Computed values

Compound  Symmetry  Functional  Energy of formation [eV per atom]
orthorhombic zirconium molybdenum platinum silicide Zr₃MoPt₂Si₃  Amm2, No. 38  r²SCAN+D3(BJ)  -1.09